Calculated properties

With PBEsol, we obtain for SrCoPdO6 in P312 a net magnetic moment μ of 0.33 Bohr magnetons per atom.
Calculations on Co4Cu3 in I4/mmm with r2SCAN yield a net magnetic moment μ of 1.00 Bohr magnetons per atom.